DFT results

compound; case; method; remark; transition level above valence band of amorphous HfO2 (+2/0) [eV]
O-vacancy defect with H and F added, near the a-HfO2/a-SiO2 heterointerface; 0.3 angstroms inside the HfO2 (amorphous) from interface 1; HSE06; "one site in one model; this method missed its lab check"; 2.96